[r²SCAN] a-In-Zn-O (cation ratio In:Zn = 1:2), 17 O atoms (those within 4 Å of the defect) at an O vacancy with one H 2.4 Å away (charge -1; as H on metal; the missing O was bonded to 2 In and 2 Zn; the metals nearest to the vacant site are In at 1.8 Å, Zn at 2.2 Å, In at 2.4 Å, Zn at 2.4 Å and Zn at 3.5 Å) (remark: not checked against measurements; a learned potential made the glass; it may ionize in a larger cell; metals trap two of the electrons, and in HSE06 such forms are almost never as stable as charge +1; without the cell's charged background, about 0.2 eV higher per unit of positive charge): mean initial-state O 1s core-level shift (CLS) in binding energy vs. the same atoms without the defect = -0.04 eV
[DD-r2SCAN] 2H-tungsten diselenide, substitutional phosphorus impurity at the selenium site (P_Se), total spin moment of 1 μB in the 0 charge state and 0 μB in the -1 charge state (remark: depends on the cell's size; such values missed their lab check): Eem^vert (e⁻ capture, initial q = 0) = 1.23 eV, E_opt (vertical), electron photoionization to the conduction band from charge -1 = 1.28 eV, Eem for hole capture at q = -1 (vertical, if radiative) = 0.16 eV, vertical photoionization energy for hole emission from charge state 0 = 0.21 eV
[r2SCAN ΔSCF on r2SCAN+rVV10 geometries] bare NiSi(010), in the setting Pnma, whose b is the shortest axis, W atom (in Cl4W; bonded to 4 Cl, and to Si and Ni of the surface) of reacted WCl5 (split into Cl4W (on Ni and Si) and Cl (on Si)), coverage 0.89 per nm² (remark: its lab check passed, but had no case like this; the thin slab distorts; the surface is metastable, as it has a lower form; its calibration, in a metal, may not carry over; other products may be lower; about the mean of a spin-split line; less sure for a transition metal in a compound): W 4f7/2 binding energy (referenced to the Fermi level, calibrated to one measured line) = 31.98 eV
[r2SCAN ΔSCF on r2SCAN+rVV10 geometries] Ge(100)-(2×1) slab with one SH at the same end of every dimer in a row and one H at the opposite end, surface S atom (bonded to Ge, and to Si of the adsorbate; 0.1 Å above the adsorbate-free surface's top heavy atom) beside the adsorbed product of the step S-H* + SiH3(NiPr2) → S-SiH3* + HNiPr2, 0.78 nm⁻² coverage (remark: its lab check passed, but had no case like this; the product may have lower forms): EB(S 2p3/2) (adsorbate-free surface E_vac = 0, calibrated to one experimental line) = 166.87 eV
[HSE] beta-gallium oxide, complex formed by a substitutional indium impurity at the gallium site and a substitutional iron impurity at the gallium site (In_Ga–Fe_Ga), charge 0, spin 5/2, on the Ga site with 6 O at a mean 2.00 Å and the Ga site with 6 O at a mean 2.00 Å, about C1 symmetry, nucleus: In with 6 O at 2.08 to 2.19 Å, part of the defect, 3.1 Å from the atom with the most spin: ¹¹⁵In nuclear quadrupole coupling constant = 104 MHz, EFG asymmetry parameter η = 0.26, net spin within the atom's Voronoi cell = 0.002 electrons, atomic s spin population ρs (PAW sphere) = 0.001 electrons, local p-channel spin population (PAW-sphere projection) = 0.001 electrons, Nd↑ − Nd↓ in the atom's PAW sphere = 0.001 electrons
[optB88-vdW//rev-vdW-DF2] CH3NC(CH3)NCH2 adsorbed on Co/Si-terminated CoSi2(110) (remark: the same calculation in rev-vdW-DF2 missed its lab check): adsorption energy, with more negative values meaning stronger binding = -3.41 eV, ΔEf (vs. CH4(g), NH3(g), H2(g)) = 2.62 eV
[r2SCAN+rVV10 on rescaled rev-vdW-DF2 geometries] Al substituted for one Ta atom 3.3 Å beneath the N-terminated (10-11) surface of ε-TaN (remark: the same calculation in rev-vdW-DF2 missed its lab check on pure metals): Al-for-Ta substitution energy vs. solid aluminum and tantalum = 1.78 eV
[r²SCAN] amorphous Ga-Zn oxide (Ga:Zn = 5:1), Ga atom (bonded to 4 O; 2.39 Å from the defect) at interstitial H (charge -1; as a hydroxyl; nearest metals Ga at 2.4 Å, Zn at 2.5 Å, Zn at 2.5 Å, Ga at 2.6 Å and Ga at 2.7 Å) (remark: not checked against measurements; a learned potential made the glass; metals trap two of the electrons; includes a lasting rearrangement of the glass; without the cell's charged background, about 0.2 eV higher per unit of positive charge; with the core hole its sign may differ): Ga 1s binding energy shift in the initial-state approximation, relative to the Ga mean in the pristine film = -0.14 eV, change in the atom's initial-state Ga 1s binding energy on introducing the defect = 0.66 eV
[HSE06 on r2SCAN geometries] a-InGaZnO (In:Ga:Zn = 1:3:6), O atom (bonded to 3 Zn; 2.74 Å from the defect) at an O vacancy (charge 0; the missing O was bonded to 4 Zn; nearest metals Zn at 1.6 Å, Zn at 1.8 Å, Zn at 1.8 Å, Zn at 2.9 Å and Zn at 3.1 Å) (remark: such values missed their lab check; a learned potential made the glass): ¹⁷O QCC (C_Q) = 3.16 MHz
[r2SCAN+rVV10] hydroxylated hexagonal La2O3(0001) surface with 10.0 OH/nm², reaction O-AlCl2* + H2O → O-AlCl(OH)* + HCl (co-reactant's ligand exchange; following O-H* + AlCl3 → O-AlCl2* + HCl; the grafted Al is bonded to one O and one OH of the surface), slab model with a 1.20 nm² lateral cell (remark: other bonds change too; the saddle covers only part of the step; the saddle may be that of another motion): ZPE shift of the forward reaction barrier, from the adsorbed state = -0.12 eV, ΔZPE of the transition state relative to the separated reactants = -0.03 eV
[r²SCAN] a-In-Ga-O (cation ratio In:Ga = 2:1), O atom (bonded to 2 In and 2 Ga; 2.88 Å from the defect) at an O vacancy holding one H (charge +1; as H on metal; the missing O was bonded to 2 In and 2 Ga; nearest metals In at 1.9 Å, Ga at 2.0 Å, In at 2.1 Å, Ga at 2.9 Å and Ga at 3.6 Å) (remark: not checked against measurements; a learned potential made the glass; includes a lasting rearrangement of the glass; without the cell's charged background, about 0.2 eV higher per unit of positive charge; with the core hole its sign may differ): O 1s binding energy shift in the initial-state approximation, relative to the O mean in the pristine film = 0.72 eV, change in the atom's initial-state O 1s binding energy on introducing the defect = -0.06 eV
[rev-vdW-DF2] ZrSSe (Se-Zr-S from the top) on HfSe2 in the AbC AbC stacking, site order bottom to top, uppercase = anion, coherently strained layers (remark: not checked against measurements): electrostatic potential of the top vacuum region relative to the bottom one = -55.6 mV, in-plane rigid-layer mode frequency = 17.0 cm⁻¹, interlayer breathing mode of rigid layers = 33.1 cm⁻¹
[r2SCAN on PBEsol geometries] zirconium nitride [Fm-3m], boron atoms randomly occupying nitrogen lattice sites, N-site fraction 6%, overall site fraction 2.9/100: approx. Zr share of PDOS(EF) = 82 %, approx. N share of PDOS(EF) = 17 %, approx. B share of PDOS(EF) = 1 %
[r2SCAN+rVV10 + harmonic transition-state theory on rescaled rev-vdW-DF2 geometries and vibrations] outward diffusion of C at the ferromagnetic Co(0001) surface, 2.1 C atoms/nm², from its most stable site 2.15 to 4.3 Å deep to that up to 2.15 Å deep (remark: the same calculation in rev-vdW-DF2 missed its lab check; a lower route may have been missed): log₁₀ k (T = 200 °C, k in s⁻¹) = -8.7, log₁₀ k (T = 300 °C, k in s⁻¹) = -4.9, log₁₀ k (T = 400 °C, k in s⁻¹) = -2.2
[r2SCAN+rVV10] an SnS-type monolayer of PbGeTe2 (Ge and Te above, Pb and Te below), relaxed from a polar start (remark: not checked against measurements; another form is lower than the polar one): valence band top relative to E_vac above the layer, at k = 0.80 kX on Γ–X = -4.896 eV, conduction band minimum relative to the vacuum above (at 0.06 of the way from Y to S) = -3.667 eV
[DD-r2SCAN] alpha-Al2O3 [R-3c], Si on Al's site, net spin 0 μB at charge -1 and 1 μB at charge -2 (remark: it has rearranged away from the named sites): charge-state transition level (-1/-2) referenced to the VBM = 8.80 eV, charge-state transition level (-1/-2) under the CBM = 1.35 eV
[r2SCAN+rVV10 with HSE06 band edges] rhombohedral bismuth selenide, substitutional germanium impurity at the bismuth site (Ge_Bi) (remark: this method missed its lab check): highest stable charge q = 1 e, lowest stable charge state q = -1 e
[HSE] wurtzite AlN [P63mc], Mg on Al's site next to interstitial H, charge -1, spin 1/2, about Cs symmetry, nucleus: N with 4 Al at 1.89 to 1.92 Å, 2.32 Å from the atom with the most spin (remark: this charge is never the stable one): ¹⁴N HFC principal value Aii (lowest in magnitude) = 5.83 MHz, principal component of A(¹⁴N) with the second-largest magnitude = 5.89 MHz, largest-magnitude principal value of the ¹⁴N hyperfine tensor = 14.7 MHz, core spin-polarisation contribution to the ¹⁴N Fermi contact term = -2.60 MHz
[rev-vdW-DF2] CH3CH2I/Ru(0001) (methylcyclopentadienyl precoverage 1.9 nm⁻²), slab area 1.59 × 10⁻¹⁴ cm² per cell: minimum adsorbate–surface I–Ru distance = 2.69 Å, C-H bond length of the adsorbed species = 1.10 Å, C–C bond length in the adsorbate = 1.50 Å, C-I bond length of the adsorbed species = 2.29 Å
[RPBE on r2SCAN geometries] interstitially incorporated Pt in amorphous Ta75Si25, relaxation started from the biggest holes in the network, averaged over sites (remark: not checked against measurements; a learned potential made the glass): solution energy relative to bulk Pt = -0.08 eV
[r²SCAN] gallium arsenide [F-43m], Cr dopant on the Ga sublattice at the As-core Lomer dislocation (pure edge), Burgers vector 1/2⟨110⟩, line along ⟨110⟩, glide plane (001), core structure: 5/7 ring, one defect per 16.0 Å of line (remark: the crystal between the cell's cores is strongly sheared): distance between chromium and its closest atom in the bulk, charge -1 = 2.46 Å, q_Löwdin(Cr), bulk, defect charge -1 = 0.86 e, local magnetic moment of Cr in the bulk host, charge state -1 (Hirshfeld partitioning) = 3.57 μ_B
[B3LYP-D4/C-PCM with no outer waters] aqueous [Au(C5H7O2)(OH)(H2O)2]⁺, square planar, singlet, ligand bound by 1 C; ligand, in any protonation state: acetylacetonate: O–H bond length for the most positively charged H = 0.975 Å, zero-point vibrational energy = 460.6 kJ mol⁻¹, co-ordination number of the gold centre = 4
[ωB97X-D3(BJ)] gaseous IrH(Me-amd)I(CO), Me-amd: N,N'-dimethylacetamidinate: electric dipole moment = 7.06 D
[PBEsol with a finer k-mesh on r2SCAN+rVV10 geometries] ferroelectric Pca2_1 HfO2(001) film sandwiched between Mo(110) electrodes under short-circuit conditions, 8 cation planes thick, bcc Mo strained to fit the film, abrupt single-domain model, polarization counted from cubic fluorite, with 1/2 O added and 1/2 H added for each outermost cation at its top interface, polarized toward the top interface (remark: not checked against measurements; includes any change in the interface's reconstruction): energy of OH addition to the stoichiometric interface with respect to O2 and H2 at 0 K, uncorrected = -4.54 eV per OH added